According to r2SCAN+rVV10, t-phase HfO₂ (P42/nmc) with 3.12% Ca (cation-site basis) and 1.56% compensating O vacancies (O-site basis) (on a (111) polar-phase template at +2% epitaxial strain, in its own energetically favored orientation, one Hf₃₁CaO₆₃ quasirandom configuration) (remark: the tetragonal cell is distorted, and is tetragonal only on average) has a mass density of 10.148 g cm⁻³ and an effective polar phonon frequency of 243 1/cm. According to harmonic transition-state theory on optB88-vdW//rev-vdW-DF2, the reaction CH3CH(CH2)CH3* → CH3CH(CH)CH3* + H* on Al/Ni-terminated NiAl(110) (remark: the same calculation in rev-vdW-DF2 missed its lab check on barriers) has a log10(kf/s⁻¹) at 200 °C of 5.2, a log10(kf/s⁻¹) at 300 °C of 6.6, a log10(kf/s⁻¹) at 400 °C of 7.5 and a log10(k_rev/s⁻¹) at 300 °C, per site at unit coverages of 9.0. According to rev-vdW-DF2, CFO adsorbed on Ru(0001) (remark: this method missed its lab check; some starts fell apart, so it may be short-lived) has a ΔE_form (ref. H₂O(g), CH₄(g), HF(g), H₂(g)) of 1.38 eV. According to r2SCAN+rVV10, a free-standing (001) film of 6 cation layers cut from polar orthorhombic (Pca21) HfO2 (polar axis c, with 4 H2O taken up on each face and 1 × (H⁺ taken off on the positive face and H⁺ added on the negative face) per 26 Å² cell) (remark: not checked against measurements; rough, as the bare film leaves this phase) has a H₂O adsorption energy per cell relative to the bare film (negative = favorable) of -9.706 eV. According to ωB97M-V without VV10//ωB97X-D3(BJ), gaseous SiMe3(NEtMe) (name: (ethylmethylamino)trimethylsilane) (remark: not checked against measurements) has an isotropic static electronic polarizability of 16.3 Å^3. According to r²SCAN, Cl solute atom at the Σ9 (114) symmetric tilt grain boundary about the [11̄0] axis in body-centred cubic Mo (solute on the roomiest Mo site, 0.84 nm² of boundary per solute atom) (remark: this method missed its lab check; the solute relaxes over 1 Å off that site) has a segregation energy relative to a substitutional site in bulk Mo (negative = favorable segregation) of -1.97 eV. According to HSE06 on r2SCAN geometries, 3C-SiC (F-43m) with N on 6.25% of the C sites (3.0×10²¹ cm⁻³) (periodic array of neutral dopants, at the undoped r2SCAN lattice, no spin-orbit coupling) (remark: not checked against measurements) has a doping-induced valence band edge shift (aligned at the host cores) of -0.143 eV, a spectral weight PKm(k) of the valence band edge state of 96 %, a N character at the top of the valence band of 2.2 %, an energy shift of the bottom of the conduction band on doping, with the cores of the host atoms lined up of -0.182 eV, a CBM spectral weight of 99 % and a N share of the CB edge of 2.4 %. According to LAK on r2SCAN geometries, an O atom (bonded to 3 Ga; 2.84 Å from the defect) at an O vacancy (charge 0; the missing O was bonded to 1 In and 2 Ga; nearest metals Ga at 1.6 Å, Ga at 1.7 Å, In at 2.0 Å, Ga at 3.0 Å and Ga at 3.3 Å) in amorphous In-Ga-Zn oxide (In:Ga:Zn = 1:4:1) (remark: such values missed their lab check; a learned potential made the glass) has a ¹⁷O NMR quadrupolar coupling parameter C_Q of 4.66 MHz.